DFT results

Formula, Space group, System, experiment, Functional, Result
W2ON2, R3m, -, -, r2SCAN+rVV10, crystallographic density Dx 12.54 g/cm³; cohesive energy 6.68 eV per atom; density of states at the Fermi level 0.114 per eV per atom
YBi2O4Cl, P4/mmm, -, -, r2SCAN+rVV10, crystallographic density Dx 7.66 g/cm³; energy relative to competing phases -88 meV/atom; cohesive energy 5.07 eV per atom
Nb6Mg3O11, P-3m1, -, -, r2SCAN, crystallographic density Dx 5.66 g/cm³; cohesive energy 6.43 eV per atom
B1 calcium monotelluride, -, -, "density = 4.33 g/cm³ (B1), cohesive energy = 662 kJ/mol (heats of formation)", r2SCAN, crystallographic density Dx 4.29 g/cm³; energy relative to competing phases -1006 meV/atom; cohesive energy 4.10 eV per atom
Ti3Ca2O8, C2/m, -, -, r2SCAN, crystallographic density Dx 3.65 g/cm³; energy relative to competing phases 9 meV/atom; cohesive energy 6.56 eV per atom
Cu2LiPS4, Pmn2_1, -, -, PBE, crystallographic density Dx 3.32 g/cm³; energy relative to competing phases -11 meV/atom; cohesive energy 3.56 eV per atom
VSnCsSe4, P2_1, -, -, r2SCAN+rVV10, crystallographic density Dx 4.60 g/cm³; energy relative to competing phases 64 meV/atom; cohesive energy 3.73 eV per atom
ZrLiSe2Cl, P-3m1, -, -, r2SCAN+rVV10, crystallographic density Dx 4.13 g/cm³; energy relative to competing phases 38 meV/atom; cohesive energy 4.62 eV per atom
GdSr2TlTe4, I4/mmm, -, -, r2SCAN, crystallographic density Dx 6.00 g/cm³; energy relative to competing phases 55 meV/atom; cohesive energy 3.93 eV per atom
ScMgTl, Cmmm, -, -, r2SCAN, crystallographic density Dx 6.74 g/cm³; energy relative to competing phases 53 meV/atom; cohesive energy 2.85 eV per atom; density of states at the Fermi level 0.69 per eV per atom
AlAuHf, P-6m2, spin polarization neglected, -, r2SCAN, crystallographic density Dx 12.22 g/cm³; cohesive energy 5.05 eV per atom; density of states at the Fermi level 0.24 per eV per atom
NiMo3C4, Immm, -, -, r2SCAN, crystallographic density Dx 8.46 g/cm³; energy relative to competing phases 384 meV/atom; cohesive energy 6.24 eV per atom; density of states at the Fermi level 0.43 per eV per atom
ZrMgTl2Se4, I-42m, -, -, r2SCAN+rVV10, crystallographic density Dx 6.28 g/cm³; cohesive energy 3.96 eV per atom
Mg9Tm, P4/m, -, -, r2SCAN, crystallographic density Dx 2.77 g/cm³; energy relative to competing phases 37 meV/atom; density of states at the Fermi level 0.53 per eV per atom
CaBeC2O6, C2, -, -, r2SCAN, crystallographic density Dx 2.22 g/cm³; cohesive energy 6.03 eV per atom
Sc2CoAl4Ge2, I4/mmm, -, -, r2SCAN, crystallographic density Dx 4.42 g/cm³; energy relative to competing phases -45 meV/atom; cohesive energy 4.50 eV per atom; density of states at the Fermi level 0.22 per eV per atom
Fe2MnAs3, P6_3/mcm, -, -, PBE, crystallographic density Dx 7.37 g/cm³; energy relative to competing phases 90 meV/atom; cohesive energy 3.91 eV per atom; density of states at the Fermi level 0.74 per eV per atom
OsTh4As3, P4/nmm, -, -, r2SCAN, crystallographic density Dx 10.41 g/cm³; cohesive energy 6.31 eV per atom; density of states at the Fermi level 0.60 per eV per atom
LuLiAs, P4/nmm, -, -, PBE, crystallographic density Dx 7.55 g/cm³; cohesive energy 3.85 eV per atom; density of states at the Fermi level 0.75 per eV per atom
ZrCu2Na2S4, C2/m, -, -, r2SCAN, crystallographic density Dx 3.91 g/cm³; energy relative to competing phases -2 meV/atom; cohesive energy 4.27 eV per atom
Tl2CuPdCl6, P21, -, -, r2SCAN+rVV10, crystallographic density Dx 5.30 g/cm³; cohesive energy 3.06 eV per atom
OsThTe, F-43m, -, -, r2SCAN, crystallographic density Dx 12.02 g/cm³; cohesive energy 5.88 eV per atom; density of states at the Fermi level 0.114 per eV per atom
MnMg2N3, Cmc2_1, -, -, r2SCAN, crystallographic density Dx 3.45 g/cm³; energy relative to competing phases 107 meV/atom; cohesive energy 4.22 eV per atom
phosphorus nitride imide (PN2H), P2_12_12_1, -, -, r2SCAN, crystallographic density Dx 2.57 g/cm³; cohesive energy 4.30 eV per atom